DFT results

compound, symmetry, functional, per-atom electron population of the occupied V(3d) states, DOS-weighted average of E − E_F over occupied V 3d states [eV], per-atom electron population of the occupied Fe(3d) states, DOS-weighted average of E − E_F over occupied Fe 3d states [eV], per-atom electron population of the occupied Pt(5d) states, DOS-weighted average of E − E_F over occupied Pt 5d states [eV]
V₂FePt₈, "C2/m, monoclinic", r2SCAN, 3.8, -2.38, 6.4, -3.91, 8.9, -3.79